First-principles data

amorphous MoO3 with 4.1 OH/nm² (model of the native oxide on Mo), reaction Hf(NMe2)4 → Hf(NMe2)3* + NMe2* (Hf(NMe2)4 = tetrakis(dimethylamido)hafnium) at a full inhibitor layer of ethanol (bound by EtOH + OH* → C2H5O* + H2O; 3.4 per nm²), less one molecule per cell,, slab cell with a surface area of 1.46 nm²
functional: r²SCAN+rVV10
remark: not checked against measurements; a structure isn't fully relaxed; one patch of a glass that a learned potential made; other bonds change too
reaction energy (from the separated reactants to the adsorbed products): -2.39 eV

a-InGaZnO4 (cooling rate 3 K/ps), Zn atom (bonded to 4 O and 1 H; to 4 O without the defect; 2.16 Å from the defect) at an O vacancy holding one H (charge -1; as H on metal; the missing O was bonded to 2 In, 1 Ga and 1 Zn; nearest metals Zn at 1.7 Å, Ga at 1.7 Å, In at 2.0 Å, In at 2.3 Å and Zn at 3.2 Å)
functional: HSE06 on r²SCAN geometries
remark: such values missed their lab check; a learned potential made the glass; it may ionize in a larger cell; metals trap two of the electrons, and in HSE06 such forms are almost never as stable as charge +1
quadrupole coupling C_Q of ⁶⁷Zn: -19.9 MHz